DFT results

When LaTe$_2$ in C2/m (-0.75% uniaxial strain along [100]) is calculated with r²SCAN, the wavenumber of the lowest-lying optical phonon at the Brillouin zone centre (negative if imaginary) is 42.49 1/cm.
We ran PBEsol on Pb$_2$CdS$_3$ in Cmcm and found that its volume per atom is 23.8 A^3/atom.
We ran PBEsol on GeSnO4 in Cmmm and found that its G$_H$ is 105.1 GPa, its polycrystalline Young's modulus (Hill) is 270.4 GPa, its polycrystalline Poisson's ratio ν (Hill average) is 0.286, its longitudinal sound speed in the polycrystalline material is 7.318 km s⁻¹ and its aggregate shear-wave velocity V$_S$ is 4.008 km s⁻¹.
When ordered PtTe$_{0.5}$S$_{0.5}$Se in C2/m is calculated with rVV10, the E$_f$ is -0.34 eV/atom.
When Ti$_6$VMoC$_4$ in R3m is calculated with HSE06, the volume per atom is 12.5 A^3/atom.
We ran PET-MAD-S 1.6 (machine-learned potential) on Cs2PtH6 in Fm-3m and found that its volume per atom is 20.4 A^3/atom.
When Nb$_2$WVC$_4$ in P3m1 is calculated with PET-OMat-S (machine-learned potential), the wavenumber of the lowest-lying optical phonon at the Brillouin zone centre (negative if imaginary) is 84.77 1/cm.
When CaAu$_2$Si in R-3m is calculated with r²SCAN, the volume per atom is 21.0 A^3/atom.